Calculated properties

Within PET-OMat-S (machine-learned potential), monoclinic Sn₄S₅Te₃ in No. 8 is found to have an enthalpy of formation of -0.24 eV atom⁻¹.

Within DFT-PBE, cubic Y₃TlZnP₄ in No. 215 (+1.6% uniaxial strain along [111], other dimensions held) is found to have a ⟨d_NN⟩ of 2.644 Å, a shortest center-to-vertex distance in the Zn coordination polyhedron of 2.495 Å and a longest Zn–X distance (X = first-shell neighbor) of 2.497 Å.

trigonal GaAl₂PAs₂ in No. 156 (+1% uniaxial strain along [0001], other dimensions held) was studied in SevenNet-l3i5 (machine-learned potential), where its E_strain equals 0.891 meV/atom and its uniaxial normal stress (compression negative) equals 1.258 GPa.

cubic Cd₃HgTe₄ in No. 215 was studied in RPBE+D3, where its cell volume per atom equals 35.9 Å^3/atom.

rhombohedral Sc₂LaAlO₆ in No. 146 (at 3 GPa) was studied in DFT-PBE, where its cell volume per atom equals 12.0 Å^3/atom.

rhombohedral CdZnO₂ in No. 160 was studied in DFT-PBE, where its enthalpy of formation equals -1.17 eV atom⁻¹.

MgScGaO4 in R3m (+0.5% uniaxial strain along [0001]) was studied in DFT-PBEsol, where its E_strain equals 0.117 meV/atom and its uniaxial normal stress (compression negative) equals 0.852 GPa.

orthorhombic CoNiF₄ in No. 65 was studied in PBEsol+U, where its total magnetic moment per atom equals 0.17 μB/atom.